N₂H₄ adsorbed on O-precovered Ru(0001) with 5.9 O atoms per nm² (lateral cell area: 1.02 nm²) was studied in rev-vdW-DF2, where its Bader net charge Q_ads equals 0.25 e, its work function shift upon adsorption equals -0.53 eV and its harmonic ν_max of the adsorbate equals 3392 1/cm.